Calculated properties

According to vdW-DF-cx, TiSi3S8 (space group P-4) has a D_calc of 2.43 g/cc and a decomposition energy ΔE_d (compound minus competing phases) of 101 meV per atom.
At the r2SCAN meta-GGA level, OsCePN (space group P4/nmm) shows a theoretical electronic band gap of 0.00 eV.
According to r2SCAN meta-GGA, RhMgNaH6 (space group F-43m) has a ΔH_f of -0.38 eV per atom.
At the r2SCAN, averaged at 300 K level, Al4GaSb5O20 (space group C2/m) shows a ⟨m_h*⟩ of 1.41 m0.